intermetallic Fe₂CuAl₃ in P4/mmm, no. 123, (110) face, 4.1 Å film by PBEsol+DMFT → largest lasting moment of a d shell in the paramagnet 1.652 μB, largest instantaneous moment of a d shell 2.208 μB, mass enhancement of the quasiparticles 3.286
NbC (niobium carbide) in P6̄m2, no. 187 by PBEsol+DMFT → largest lasting moment of a d shell in the paramagnet 0.111 μB, largest instantaneous moment of a d shell 1.660 μB, mass enhancement of the quasiparticles 1.083
intermetallic Sc₄Co₃Ga in P4/mmm, no. 123, neutral Co-on-Ga antisite (Co_Ga), 32-atom cell by PBEsol+DMFT → largest lasting moment of a d shell in the paramagnet 0.665 μB, largest instantaneous moment of a d shell 1.547 μB
L12 Ni₃Fe, (311) face, 4.2 Å film by PBEsol+DMFT → largest lasting moment of a d shell in the paramagnet 2.744 μB, largest instantaneous moment of a d shell 2.885 μB
SrRuO3 in I4/mcm by PBEsol+DMFT → largest lasting moment of a d shell in the paramagnet 1.197 μB, largest instantaneous moment of a d shell 1.843 μB
PtPd₄InGe (platinum palladium indium germanide) in P4/mmm, no. 123, neutral In-on-Pd antisite (In_Pd), 28-atom cell by PBEsol+DMFT → largest lasting moment of a d shell in the paramagnet 0.025 μB, largest instantaneous moment of a d shell 0.723 μB
211 MAX phase Nb₂AlC, Mn on the Al site (Mn_Al), 1 in 8 by PBEsol+DMFT → largest lasting moment of a d shell in the paramagnet 3.640 μB, largest instantaneous moment of a d shell 3.789 μB
Ti8CN4 in R-3m, neutral Ti vacancy (4-fold site), 26-atom cell by PBEsol+DMFT → largest lasting moment of a d shell in the paramagnet 0.155 μB, largest instantaneous moment of a d shell 1.560 μB
LiFeSn₂O₆ (lithium iron tin oxide) in C2/c, no. 15, Ru on the Fe site (Ru_Fe), 1 in 4 by PBEsol+DMFT (remark: not the ground state) → largest lasting moment of a d shell in the paramagnet 4.751 μB, largest instantaneous moment of a d shell 4.775 μB
CuMnGaS₃ (copper manganese gallium sulfide) in P1, no. 1 by PBEsol+DMFT → largest lasting moment of a d shell in the paramagnet 4.698 μB, largest instantaneous moment of a d shell 4.731 μB
intermetallic Sc₄Ru₃Co in Fmmm, no. 69 by PBEsol+DMFT → largest lasting moment of a d shell in the paramagnet 0.254 μB, largest instantaneous moment of a d shell 1.430 μB, mass enhancement of the quasiparticles 1.191
CaMnCl₄ (calcium manganese chloride) in P2/m, no. 10, sheet, 1 layer by PBEsol+DMFT → largest lasting moment of a d shell in the paramagnet 4.877 μB, largest instantaneous moment of a d shell 4.889 μB